DFT results

Within hybrid DFT (HSE06), VMnLa2O6 in P21/c is found to have a volume of 12.4 Å³/atom.
Within r2SCAN+rVV10, B14Se5 in P1 is found to have a magnetic moment of 0.00 μB/atom.
Within hybrid DFT (HSE06), NbMg2N3 in Cmc21 is found to have a computed band gap of 3.90 eV.
Zn4Mn2As2Te3 in I-4m2 was studied in DFT (r2SCAN), where its formation energy equals -0.46 eV/atom.
FeF4 in P21/c (element: Li) was studied in r2SCAN+U, where its mean binding energy of Li in the voids equals 6.51 eV per atom, its mean voltage on filling with Li equals 6.51 V, its swelling on filling with Li equals 4.4 %, its Li atoms taken up per formula unit equals 1 and its energy above rivals once filled with Li equals 1 meV per atom.
Zn3Au2Ir in Amm2 was studied in DFT (r2SCAN), where its shear modulus equals 37 GPa and its Young's modulus equals 103 GPa.
Within DFT (r2SCAN), Ti2Sc3C5 in R-3m is found to have a formation energy of -0.72 eV/atom.
AgCs2Cl4 in Cmce was studied in HSEsol, where its volume equals 32.5 Å³/atom.